formula	space group	method	enthalpy of formation [eV per atom]
La$_3$Sc	#221	DFT (PBE)	0.04
LaIrGa2Si	I4mm	r2SCAN meta-GGA	-0.80